In6Se7 (P21/m) / r2SCAN+rVV10 / visible light transmittance of a film 10 nm thick: 41 % / localised surface plasmon Q factor (−ε_1/ε_2) for 633 nm light: 0.00 / reflectance (633 nm): 36 % / variation of reflectance R with polarisation at 633 nm: 4 points / mean interband contribution to Im ε between 800 and 2500 nm: 1.5 / ⟨σ_abs⟩/V over the 700–1350 nm band for a small sphere in H₂O: 1.13 μm² per μm³
zinc blende copper(I) bromide / hybrid DFT (HSE06) / calculated band gap: 2.20 eV; vs lab value: band gap = 2.94 eV (298 K)